Computed values

Formula & Space group & Theory & Formation energy [eV per atom] & expt. \\
\hline
Pt-Cu-Al compound Pt$_{2}$Cu$_{3}$Al$_{3}$ & Pn$\bar{3}$m & DFT-r2SCAN & -0.6 & - \\
K$_{3}$YIr$_{2}$O$_{9}$ (potassium yttrium iridium oxide) & P$\bar{6}$m2 & DFT-r2SCAN & -1.7 & - \\
Rb2MoO4 & Pnma & r²SCAN+rVV10 & -2.3 & Rb2MoO4 (C2/m): formation enthalpy -1493.7 kJ/mol, or -2.2116 eV/atom \\
CsRbNb$_{2}$Cl$_{6}$ (cesium rubidium niobium chloride) & Fm$\bar{3}$m & r²SCAN+rVV10 & -1.7 & - \\